First-principles data

Crystal  Space group  Case  Theory  Result
Li2MgGa  F-43m, #216  -  GGA-PBEsol  mass density 2.65 g/cm3; energy relative to the most stable decomposition products 6 meV atom⁻¹; N(E_F) 0.29 per eV per atom
FePt3O6  Cmmm, #65  double counting: following, bands: pbesol, kelvin: 600, wavelength: 633  PBEsol+DMFT at 600 K with no U on the anions, paramagnetic, at long wavelengths  zero-frequency electronic refractive index n(0) within DMFT 3.69
Li2TaNbO4  Pmma  -  r²SCAN  formation energy -2.61 eV atom⁻¹
CaScTa2O3N3(01-12) surface  R3, #146  -  r²SCAN  γ_surf 1.59 J/m²
Er3MgHg4  Im-3m  -  DFT-LDA  formation energy -0.58 eV atom⁻¹
Mo3O7F2  Ama2  -  r²SCAN  cell volume per atom 14.1 A^3/atom
RhB  F-43m, #216  -  r2SCAN+rVV10  cell volume per atom 12.4 A^3/atom
NiRhTeO6  P4_2nm, #102  -  r2SCAN+U  cell volume per atom 10.7 A^3/atom